Simulation summary

r2SCAN+rVV10 gives the reaction Ru(tmm)(CO)3 → Ru(tmm)(CO)2* + CO (Ru(tmm)(CO)3 = tricarbonyl(trimethylenemethane)ruthenium) on (1̄11) facet of monoclinic HfO₂ bearing 2.3 terminal and 2.3 bridging hydroxyl (OH) groups per square nanometer (1.31 nm² supercell) a Bader charge of the reacting O atom at the transition state of -1.32 e, a Bader charge of the reacting Ru atom at the transition state of 0.88 e and a Bader charge of the reacting C atom at the transition state of 1.04 e.